Simulation summary

Compound  Symmetry  System  Theory  Result  experiment
RbIrNbO6  Cm  temperature: 300  Boltzmann equation in r²SCAN  mean width of the phonons, as a share of their frequency, in r2SCAN at 300 K 4.2 %; share of the lattice thermal conductivity that is tunnelling between modes at 300 K by the Boltzmann equation in r2SCAN 29.48 %  -
RbHg2AlTe4  P3121  (01-13) surface  r²SCAN  surface energy 0.22 J/m²  -
LiCu2O3  Immm, No. 71  -  r²SCAN+U+rVV10  shear modulus 89 GPa; Young's modulus 226 GPa  -
ThBeSi  P63/mmc, No. 194  -  r²SCAN  least Grüneisen parameter of a zone-centre line above 50 cm⁻¹ 0.95; highest zone-centre line's Grüneisen parameter 1.41; highest zone-centre line's slope with pressure 6.97 cm⁻¹ per GPa; highest vibration at Γ, without the longitudinal shift 569 cm⁻¹; highest Raman-active line's slope with pressure 6.93 cm⁻¹ per GPa; bulk modulus under hydrostatic pressure 115 GPa  -
BaLaAlSiO6  F-43m  temperature: 600  r²SCAN  lattice thermal conductivity along c at 600 K by the Boltzmann equation in r2SCAN 4.12 W/(m K)  -
silver aluminium diselenide  P212121, No. 19  -  r²SCAN+rVV10  shear modulus 15 GPa; Young's modulus 42 GPa  -
TlHf3S6  P-3m1, No. 164  -  r²SCAN+rVV10  shear modulus 23 GPa; Young's modulus 59 GPa  -
CaO  P63/mmc  -  HSE06  calculated least direct gap 4.57 eV; density 2.84 g/cm³; energy above competing phases 80 meV/atom  CaO (Fm-3m): density = 3.4 g/cm³ (298 K); CaO (phase not stated): smallest direct gap = 6.93 eV (85 K, from exciton states)